Relaxed structures from a DFT study of interstitial O at the As core of the 90° Shockley partial in BAs (F-43m)

They can include metastable forms and reference structures, such as a clean host or a free molecule. Learned potentials proposed many of the starting structures, and made any amorphous part.

The defect in the dipole's cell (As288B288O, charge -3, net moment 1 μB), relaxed in r2SCAN:
577
Lattice="16.5858 -16.6472 0.0114 18.557 16.6472 -0.0169 0 0 13.5337" pbc="T T T"
As 17.352 -14.208 0.037
B 19.257 -13.496 0.033
As 13.312 -11.446 0.026
As 19.165 -11.424 0.022
B 15.257 -10.737 0.026
B 21.077 -10.701 0.015
As 9.291 -8.69 0.016
As 15.214 -8.656 0.019
As 21.045 -8.649 0.011
B 11.263 -7.967 0.004
B 17.168 -7.964 0.018
As 17.18 -5.889 0.017
As 22.985 -5.916 0.001
B 24.924 -5.259 0.01
B 7.259 -5.177 0.011
B 13.262 -5.177 0.013
B 19.141 -5.201 0.013
As 24.956 -3.216 0.006
As 30.64 -3.199 0.006
As 7.192 -3.084 0.007
As 13.334 -3.09 0.015
As 19.22 -3.128 0.015
B 26.89 -2.585 0.032
B 3.222 -2.434 0.032
B 15.344 -2.417 0.017
B 21.188 -2.447 0.005
As 32.361 -0.374 0.017
As 15.554 -0.342 0.034
B 17.533 0.346 0.024
B 30.408 0.285 0.02
As 17.753 2.421 0.028
As 30.074 2.365 0.048
As 6.497 2.489 0.011
As 12.055 2.558 0.027
B 19.727 3.111 0.039
B 31.992 3.123 0.038
B 13.988 3.185 0.013
As 14.07 5.237 0.007
As 19.879 5.187 0.012
B 27.862 5.835 -0.001
B 16.013 5.911 0.008
B 21.873 5.863 0.006
As 16.048 7.972 0.006
As 21.905 7.951 0.005
B 12.192 8.649 -0.001
B 23.879 8.643 0.004
B 17.992 8.663 0.006
As 12.183 10.686 0.004
As 17.976 10.734 0.006
As 23.861 10.741 0.003
B 14.104 11.394 -0.004
B 19.917 11.429 0.007
As 19.844 13.505 0.011
B 15.948 14.184 0.004
As 3.011 -0.341 0.082
B 1.023 0.351 0.057
B 6.747 0.392 0.083
As 27.081 -0.579 0.15
B 11.594 0.573 0.302
B 9.945 0.568 0.997
As 9.324 2.545 1.529
As 10.3 -3.01 1.594
B 7.367 5.975 1.645
As 14.447 -14.219 1.733
B 16.363 -13.503 1.731
As 16.254 -11.43 1.717
As 22.048 -11.394 1.697
B 12.272 -10.788 1.712
B 18.185 -10.729 1.713
As 12.245 -8.678 1.703
As 18.146 -8.658 1.708
As 23.935 -8.641 1.678
B 8.296 -7.973 1.707
B 14.217 -7.97 1.711
B 20.084 -7.958 1.704
B 25.875 -7.989 1.692
As 25.873 -5.959 1.697
As 14.23 -5.877 1.711
As 20.099 -5.893 1.703
As 8.292 -5.847 1.698
B 27.807 -5.31 1.713
B 16.211 -5.194 1.71
B 22.046 -5.211 1.696
B 10.28 -5.129 1.652
As 27.807 -3.287 1.727
As 4.248 -3.109 1.724
As 16.289 -3.114 1.715
As 22.118 -3.143 1.698
B 24.072 -2.481 1.7
B 29.699 -2.539 1.701
B 6.203 -2.369 1.735
B 12.378 -2.355 1.687
B 18.278 -2.428 1.709
As 29.446 -0.504 1.657
As 18.467 -0.354 1.713
As 24.234 -0.396 1.683
B 20.469 0.331 1.698
B 26.22 0.279 1.748
B 33.256 0.339 1.715
B 14.675 0.366 1.733
As 26.756 2.3 1.709
As 14.879 2.445 1.71
As 20.734 2.401 1.698
As 3.655 2.453 1.716
B 28.905 2.964 1.704
B 16.836 3.129 1.714
B 22.788 3.061 1.678
B 5.526 3.197 1.694
B 11.171 3.313 1.686
As 28.847 5.103 1.696
As 16.955 5.202 1.702
As 22.864 5.151 1.69
As 11.201 5.318 1.691
B 24.871 5.819 1.695
B 13.138 5.946 1.695
B 18.921 5.892 1.702
As 24.883 7.94 1.693
As 13.156 7.984 1.696
As 18.962 7.967 1.699
B 15.087 8.669 1.697
B 20.925 8.656 1.697
As 15.069 10.725 1.698
As 20.911 10.741 1.699
B 16.994 11.424 1.698
B 22.867 11.449 1.698
As 16.921 13.492 1.699
B 18.836 14.197 1.701
As 18.635 16.29 1.714
As 12.716 -0.282 1.772
B 3.982 0.372 1.782
As 6.044 -0.268 1.876
As 9.839 -0.237 3.031
B 9.4 -2.301 3.294
B 8.351 3.282 3.252
As 8.333 5.305 3.314
As 17.355 -14.207 3.418
B 19.259 -13.492 3.416
As 13.299 -11.455 3.403
As 19.164 -11.425 3.404
B 15.25 -10.744 3.404
B 21.08 -10.716 3.395
As 9.286 -8.694 3.396
As 15.211 -8.663 3.4
As 21.045 -8.658 3.393
B 11.255 -7.959 3.388
B 17.167 -7.968 3.398
B 22.973 -7.969 3.377
As 17.183 -5.892 3.397
As 22.978 -5.926 3.386
As 11.257 -5.84 3.372
B 24.915 -5.285 3.384
B 13.25 -5.162 3.402
B 19.142 -5.199 3.395
B 7.31 -5.118 3.4
As 24.946 -3.255 3.391
As 30.631 -3.187 3.409
As 13.303 -3.066 3.411
As 19.226 -3.127 3.395
As 7.298 -2.98 3.397
B 26.863 -2.592 3.412
B 3.202 -2.438 3.409
B 15.33 -2.409 3.409
B 21.191 -2.442 3.392
As 21.384 -0.368 3.4
As 32.323 -0.371 3.396
As 2.982 -0.344 3.427
As 15.534 -0.333 3.446
B 17.535 0.35 3.417
B 23.367 0.284 3.41
B 30.335 0.29 3.38
B 1.008 0.351 3.412
B 11.778 0.398 3.445
As 23.728 2.346 3.407
As 17.782 2.423 3.397
As 30.002 2.363 3.389
As 12.015 2.487 3.375
As 6.475 2.558 3.4
B 25.831 2.995 3.424
B 13.959 3.149 3.394
B 19.78 3.112 3.39
B 31.951 3.113 3.39
As 25.853 5.112 3.407
As 14.057 5.217 3.388
As 19.892 5.19 3.388
B 27.851 5.828 3.39
B 16.006 5.9 3.391
B 21.883 5.868 3.383
B 10.25 5.979 3.375
As 10.251 8.004 3.382
As 16.042 7.966 3.389
As 21.917 7.961 3.385
B 12.193 8.654 3.389
B 17.988 8.659 3.39
B 23.895 8.662 3.384
As 12.183 10.688 3.395
As 17.97 10.73 3.39
As 23.889 10.775 3.384
B 14.1 11.403 3.395
B 19.91 11.425 3.389
As 19.832 13.501 3.391
B 15.941 14.188 3.392
As 26.696 -0.576 3.512
B 6.931 0.562 3.701
B 8.571 0.56 4.408
As 9.188 2.527 4.931
As 10.288 -3.01 5.043
B 7.374 5.961 5.031
As 14.422 -14.225 5.103
B 16.348 -13.51 5.104
As 16.247 -11.436 5.098
As 22.044 -11.387 5.095
B 12.293 -10.756 5.092
B 18.18 -10.735 5.095
As 12.258 -8.662 5.082
As 18.139 -8.664 5.091
As 23.938 -8.646 5.064
B 8.294 -7.979 5.09
B 14.225 -7.963 5.089
B 20.077 -7.968 5.085
B 25.873 -7.976 5.08
As 8.291 -5.855 5.087
As 14.237 -5.876 5.087
As 20.089 -5.906 5.085
As 25.868 -5.946 5.086
B 27.803 -5.287 5.095
B 16.216 -5.195 5.088
B 22.03 -5.229 5.079
B 10.274 -5.131 5.069
As 27.786 -3.256 5.104
As 22.094 -3.174 5.083
As 4.228 -3.128 5.09
As 16.297 -3.118 5.089
B 24.033 -2.55 5.086
B 29.655 -2.491 5.097
B 6.161 -2.373 5.087
B 18.282 -2.428 5.085
B 12.329 -2.349 5.123
As 24.304 -0.529 5.094
As 18.472 -0.353 5.091
As 29.483 -0.403 5.103
B 20.445 0.337 5.079
B 27.535 0.297 5.118
B 33.252 0.338 5.098
B 3.857 0.368 5.13
B 14.557 0.372 5.148
As 27 2.333 5.089
As 14.868 2.443 5.091
As 20.72 2.407 5.084
As 3.65 2.458 5.097
B 16.839 3.124 5.082
B 22.751 3.084 5.081
B 28.978 3.075 5.091
B 5.53 3.215 5.096
B 11.122 3.185 5.062
As 11.174 5.246 5.063
As 16.956 5.199 5.082
As 22.852 5.166 5.081
As 28.892 5.16 5.08
B 24.856 5.841 5.083
B 13.117 5.913 5.078
B 18.924 5.886 5.08
As 24.877 7.949 5.079
As 13.143 7.965 5.08
As 18.963 7.963 5.08
B 20.925 8.649 5.078
B 15.081 8.655 5.081
As 15.066 10.714 5.082
As 20.907 10.733 5.078
B 16.991 11.424 5.082
B 22.86 11.436 5.077
As 16.921 13.497 5.085
B 18.841 14.199 5.086
As 18.65 16.293 5.094
As 5.805 -0.289 5.178
As 12.483 -0.258 5.245
As 8.677 -0.267 6.41
B 9.135 -2.331 6.668
As 26.628 -0.568 6.714
B 23.325 0.276 6.734
B 8.348 3.263 6.664
As 8.324 5.291 6.718
As 17.349 -14.209 6.8
B 19.255 -13.498 6.797
As 13.303 -11.45 6.787
As 19.163 -11.427 6.788
B 15.251 -10.74 6.789
B 21.074 -10.705 6.781
As 9.288 -8.693 6.783
As 15.21 -8.659 6.784
As 21.04 -8.654 6.777
B 11.261 -7.97 6.771
B 17.165 -7.967 6.783
B 22.971 -7.97 6.759
As 11.271 -5.862 6.753
As 17.177 -5.891 6.782
As 22.974 -5.929 6.768
B 24.91 -5.288 6.784
B 7.259 -5.177 6.779
B 13.261 -5.178 6.778
B 19.137 -5.203 6.778
As 24.934 -3.259 6.784
As 30.626 -3.183 6.786
As 7.192 -3.084 6.774
As 13.334 -3.091 6.778
As 19.213 -3.131 6.78
B 26.845 -2.582 6.789
B 3.221 -2.434 6.798
B 15.343 -2.418 6.778
B 21.177 -2.447 6.772
As 21.349 -0.373 6.765
As 32.328 -0.37 6.791
As 3.008 -0.341 6.845
As 15.552 -0.342 6.79
B 17.529 0.346 6.772
B 30.359 0.285 6.816
B 1.018 0.35 6.819
B 6.748 0.392 6.849
As 23.723 2.335 6.754
As 17.763 2.42 6.773
As 30.034 2.363 6.782
As 6.497 2.489 6.778
As 12.055 2.558 6.792
B 25.857 2.991 6.765
B 19.746 3.112 6.762
B 31.964 3.119 6.778
B 13.989 3.184 6.776
As 25.859 5.108 6.76
As 14.07 5.236 6.773
As 19.883 5.188 6.774
B 27.855 5.83 6.77
B 16.014 5.911 6.772
B 21.876 5.864 6.775
B 10.249 5.959 6.751
As 10.251 7.991 6.756
As 16.048 7.972 6.772
As 21.907 7.952 6.773
B 23.88 8.643 6.773
B 12.189 8.657 6.77
B 17.993 8.663 6.771
As 12.177 10.699 6.776
As 17.975 10.734 6.772
As 23.862 10.741 6.771
B 14.097 11.406 6.767
B 19.916 11.429 6.772
As 19.843 13.506 6.776
B 15.938 14.189 6.774
B 11.595 0.574 7.067
B 9.946 0.568 7.763
As 9.325 2.545 8.296
As 23.934 -8.642 8.445
B 10.281 -5.129 8.418
As 10.301 -3.01 8.36
As 26.871 2.302 8.449
B 22.704 3.069 8.42
B 7.366 5.974 8.412
As 14.436 -14.22 8.485
B 16.355 -13.504 8.487
As 16.251 -11.432 8.48
As 22.047 -11.395 8.463
B 12.278 -10.785 8.477
B 18.183 -10.732 8.478
As 12.247 -8.675 8.469
As 18.142 -8.661 8.474
B 8.299 -7.976 8.476
B 14.218 -7.971 8.477
B 20.08 -7.963 8.47
B 25.877 -7.992 8.461
As 25.873 -5.963 8.466
As 14.228 -5.878 8.476
As 20.09 -5.9 8.47
As 8.292 -5.849 8.465
B 27.795 -5.274 8.481
B 16.206 -5.198 8.475
B 22.037 -5.221 8.462
As 22.097 -3.156 8.465
As 27.792 -3.231 8.488
As 4.248 -3.109 8.49
As 16.279 -3.119 8.479
B 24.049 -2.488 8.47
B 29.692 -2.499 8.482
B 6.203 -2.369 8.501
B 12.379 -2.355 8.453
B 18.261 -2.437 8.472
As 29.394 -0.459 8.494
As 18.423 -0.36 8.474
As 24.164 -0.39 8.461
As 12.717 -0.283 8.537
B 20.398 0.314 8.457
B 26.215 0.287 8.517
B 33.257 0.34 8.475
B 3.981 0.372 8.547
B 14.678 0.365 8.495
As 14.882 2.443 8.469
As 20.663 2.391 8.453
As 3.653 2.453 8.482
B 28.945 2.967 8.452
B 16.84 3.127 8.468
B 5.525 3.196 8.46
B 11.174 3.313 8.453
As 28.86 5.107 8.462
As 16.955 5.2 8.465
As 22.856 5.154 8.469
As 11.202 5.318 8.458
B 24.88 5.808 8.473
B 13.139 5.947 8.461
B 18.92 5.89 8.464
As 24.883 7.934 8.463
As 13.156 7.986 8.462
As 18.962 7.966 8.464
B 15.088 8.67 8.462
B 20.925 8.657 8.463
As 15.068 10.726 8.462
As 20.911 10.741 8.465
B 16.994 11.426 8.463
B 22.867 11.449 8.464
As 16.921 13.494 8.464
B 18.836 14.198 8.465
As 18.634 16.291 8.474
As 6.043 -0.268 8.642
As 9.841 -0.238 9.798
B 8.351 3.283 10.019
B 22.972 -7.971 10.143
As 11.261 -5.835 10.139
B 24.914 -5.291 10.149
B 9.402 -2.301 10.061
B 30.393 0.289 10.131
As 12.018 2.486 10.141
As 8.334 5.306 10.081
B 10.252 5.979 10.143
As 10.253 8.004 10.15
As 17.35 -14.207 10.181
B 19.255 -13.492 10.181
As 13.308 -11.451 10.17
As 19.162 -11.425 10.17
B 15.254 -10.742 10.17
B 21.079 -10.717 10.162
As 9.302 -8.684 10.165
As 15.211 -8.663 10.167
As 21.043 -8.66 10.159
B 17.163 -7.973 10.165
B 11.264 -7.95 10.156
As 17.173 -5.901 10.165
As 22.975 -5.93 10.152
B 13.252 -5.16 10.169
B 19.126 -5.217 10.162
B 7.31 -5.119 10.167
As 24.933 -3.264 10.153
As 19.192 -3.155 10.163
As 30.638 -3.187 10.167
As 13.302 -3.065 10.178
As 7.298 -2.98 10.163
B 26.842 -2.573 10.198
B 21.139 -2.492 10.158
B 3.203 -2.437 10.174
B 15.326 -2.41 10.177
As 21.254 -0.445 10.154
As 32.354 -0.369 10.17
As 2.983 -0.343 10.191
As 15.524 -0.335 10.216
B 23.166 0.182 10.15
B 17.52 0.346 10.19
B 1.01 0.351 10.175
B 11.781 0.397 10.212
As 23.268 2.212 10.178
As 17.758 2.421 10.165
As 30.044 2.364 10.155
As 6.475 2.558 10.166
B 26.107 3.005 10.24
B 13.965 3.147 10.159
B 19.741 3.112 10.162
B 31.972 3.119 10.153
As 25.906 5.123 10.178
As 14.058 5.215 10.153
As 19.88 5.191 10.156
B 27.882 5.85 10.159
B 16.006 5.897 10.156
B 21.871 5.872 10.152
As 16.043 7.963 10.154
As 21.913 7.963 10.152
B 12.193 8.661 10.152
B 17.988 8.657 10.156
B 23.894 8.659 10.151
As 12.183 10.699 10.155
As 17.971 10.729 10.155
As 23.889 10.773 10.151
B 14.104 11.404 10.159
B 19.91 11.425 10.155
As 19.833 13.501 10.156
B 15.949 14.189 10.158
As 26.629 -0.557 10.343
B 6.93 0.563 10.468
O 24.982 2.237 10.544
B 8.572 0.56 11.175
As 24.268 -0.526 11.742
As 9.189 2.526 11.697
As 23.939 -8.644 11.831
B 25.875 -7.973 11.847
B 22.028 -5.235 11.846
B 10.274 -5.131 11.836
As 22.084 -3.185 11.846
As 10.288 -3.01 11.811
B 24.021 -2.545 11.833
As 29.538 -0.405 11.839
B 11.125 3.184 11.828
As 11.175 5.245 11.829
As 22.837 5.159 11.839
B 24.862 5.828 11.842
B 13.118 5.912 11.842
B 7.374 5.962 11.798
As 24.874 7.942 11.844
As 13.145 7.964 11.842
As 18.961 7.963 11.847
B 15.083 8.651 11.845
B 20.923 8.651 11.846
As 15.07 10.709 11.844
As 20.906 10.734 11.845
B 16.995 11.421 11.847
B 22.859 11.436 11.843
As 16.928 13.493 11.848
As 14.431 -14.224 11.876
B 16.352 -13.508 11.875
As 16.249 -11.434 11.866
As 22.044 -11.386 11.861
B 12.313 -10.741 11.862
B 18.181 -10.735 11.863
As 12.268 -8.652 11.85
As 18.139 -8.664 11.859
B 8.295 -7.981 11.855
B 14.231 -7.958 11.858
B 20.077 -7.969 11.853
As 8.291 -5.856 11.854
As 14.238 -5.874 11.855
As 20.086 -5.91 11.853
As 25.872 -5.942 11.851
B 27.809 -5.287 11.859
B 16.214 -5.196 11.857
As 27.8 -3.255 11.867
As 4.228 -3.128 11.857
As 16.291 -3.121 11.861
B 29.674 -2.496 11.854
B 6.161 -2.373 11.854
B 18.271 -2.436 11.858
B 12.33 -2.349 11.892
As 18.45 -0.361 11.873
As 5.805 -0.289 11.945
B 20.415 0.319 11.86
B 27.577 0.3 11.924
B 33.281 0.339 11.862
B 3.856 0.368 11.897
B 14.557 0.372 11.922
As 14.866 2.442 11.863
As 20.626 2.4 11.884
As 27.197 2.364 11.922
As 3.648 2.459 11.863
B 16.835 3.123 11.859
B 22.611 3.08 11.883
B 29.099 3.095 11.9
B 5.528 3.216 11.863
As 16.953 5.199 11.851
As 28.926 5.174 11.854
B 18.919 5.886 11.85
B 18.846 14.198 11.852
As 18.666 16.294 11.863
As 12.483 -0.258 12.015
As 8.677 -0.267 13.177
B 9.134 -2.331 13.436
B 8.348 3.262 13.43
B 22.977 -7.961 13.527
As 11.272 -5.86 13.521
As 21.393 -0.375 13.52
B 23.403 0.286 13.481
As 23.739 2.346 13.477
B 25.874 3.003 13.498
As 25.866 5.113 13.521
As 8.324 5.29 13.485
B 10.249 5.958 13.517
As 10.251 7.991 13.522
